Computed values

At the MACE-MPA-0 (machine-learned potential) level, BaTiPN [#129] shows a ΔH_mix relative to BaTiN2 (P4/nmm) and BaTiP2 (P4/nmm) of 117.7 meV per atom.
At the BEEF-vdW level, Sr2Cu3NiAs4 [#115] shows a mean density of states in a window of roughly ±0.4 eV centred on EF of 0.425 states/eV per atom.
According to PBEsol, a neutral gallium vacancy (V(Ga)) (site 3 of 4) in Ga4Al4P7As [#160] (supercell of 48 atoms) (remark: doubtful) has a calculated largest gap near EF of 0.743 eV.
At the SevenNet-0 (machine-learned potential) level, Mn4AlSnC2 [P-6m2] (remark: not the ground state) shows an arithmetic mean of the Voigt and Reuss shear moduli of 34.88 GPa, a VRH Young's modulus of 98.49 GPa, a C11 of 293.5 GPa, a C12 of 233.3 GPa, a C13 of 137.4 GPa and a C33 of 187.0 GPa.
According to HSE12s, a (11-20)-oriented YCr2O6 surface [#162] (9.8 Å thin film) has a net spin moment of 0.3 μB/atom.
At the LDA level, Sn5BiSe6 [#12] (remark: doubtful: it includes the strain energy of another functional's geometry) shows a formation enthalpy of -0.4 eV atom⁻¹.
According to PBEsol, a (100)-oriented Nb6MoCr surface [#139] (4.5 Å thin film) has a nearest-neighbor distance averaged over all atoms of 2.558 Å, a film thickness t from the outermost nuclear positions of 2.223 Å and a minimum interatomic distance of 2.429 Å.
At the GAM level, WB [C2/c] shows a mean density of states in a window of roughly ±0.4 eV centred on EF of 0.381 states/eV per atom.
At the PBEsol level, Ca2YAu2AgIn3 [#38] (remark: doubtful) shows a mean density of states in a window of roughly ±0.2 eV centred on EF of 0.540 states/eV per atom.
According to HSE06, a neutral As interstitial in Ca8As5P [I-4] (28-atom cell) has a mean density of states in a window of roughly ±0.4 eV centred on EF of 0.148 states/eV per atom.
According to EAM (force field), Fe3Pt2Ni [#12] (remark: without LO-TO splitting) has a highest optical phonon frequency at Γ of 260 cm⁻¹.
According to HSE06, GaVO4 [P2/c] has a lattice constant a of 4.442 Å, a length of lattice vector b of 5.472 Å, a length of lattice vector c of 4.742 Å, a density of 5.322 g cm⁻³, a nearest-neighbor distance averaged over all atoms of 1.794 Å and an average nearest-neighbor distance around Ga (CN = 6) of 1.997 Å.